Computed values

| crystal | symmetry | system | method | result | measured |
|---|---|---|---|---|---|
| Pt4MoTa | Pmmm | - | rev-vdW-DF2 | D_calc 18.85 g/cm3; E_hull (compound itself excluded from the hull) 25 meV per atom; N(E_F) 0.60 per eV per atom | - |
| Zn3Cu2Li | P-3m1 | - | PBEsol, Reuss's bound at 300 K | Reuss-averaged bulk modulus at 300 K (PBEsol) 95 GPa | - |
| ZnGe4S5 | P3m1 | - | r²SCAN+rVV10 | electron effective mass in the lightest direction 0.39 m_e; electron effective mass in the heaviest direction 0.44 m_e; DOS effective mass of electrons m_de 1.42 m_e; vertical energy gap from the conduction band edge to the next band up 0.99 eV; minimum energy separation to the next conduction band for states near the CBM 0.69 eV; energy separation between the CBM and the opposite-spin conduction band edge 0.00 eV | - |
| Y2O3 | R-3c | temperature: 300 | Boltzmann equation in r²SCAN | r2SCAN direction-averaged lattice thermal conductivity κ_L at 300 K 13.3 W m⁻¹ K⁻¹; minimum over directions of the lattice thermal conductivity κ_l at 300 K from r2SCAN Boltzmann transport 12.58 W m⁻¹ K⁻¹; ratio of κ_L in the most conductive direction to that in the least conductive at 300 K (Boltzmann transport, r²SCAN) 1.09; mean relative phonon linewidth at 300 K (BTE, r2SCAN) 1.6 %; coherence fraction κ_C/(κ_P + κ_C) at 300 K from r2SCAN BTE calculations 2 % | Y2O3 (bixbyite, Ia-3): thermal conductivity 13.6 W/(m K) (303 K, undoped) |
| ThGeSe | I4/mmm | - | GGA-PBEsol | electrical resistivity anisotropy ratio (max/min) 4.47; ρ_ph(300 K) along the most conductive axis 20.73 micro-ohm cm; 300 K nanowire resistivity for a square cross section 8 nm on a side 46.4 micro-ohm cm; Drude scattering time τ at 300 K 10.7 fs; PBEsol plasma energy 4.04 eV; phonon-limited electrical resistivity at 77 K from the Ziman formula 5.81 micro-ohm cm | - |
| Pd3MgH | Pm-3m | - | PBEsol with the coupling to phonons | linear specific heat coefficient 15.88 mJ/(mol K²) | - |
| Ga3Ti2 | P4/m | - | r²SCAN+rVV10 | ΔE_f -0.5 eV/atom | - |
| CsAu4Cd4 | P4/mmm | - | r²SCAN+rVV10 | ΔE_f -0.2 eV/atom | - |
| PbPoO3 | R3m | - | r²SCAN | D_calc 8.34 g/cm3; E_hull (compound itself excluded from the hull) 66 meV per atom; crystal binding energy relative to isolated atoms 3.79 eV/atom | - |
| half-Heusler RuTaSb | - | - | r²SCAN, at 300 K with vibrations | equilibrium volume at 300 K (r2SCAN + phonons) 19.53 Å³ per atom | - |
| Cu8P4H | P4mm | nonmagnetic calculation | r²SCAN | V/N 13 Å³ per atom | - |
| BaYO4B | P-6 | - | r²SCAN | magnetic moment per atom 0.0 μB/atom | - |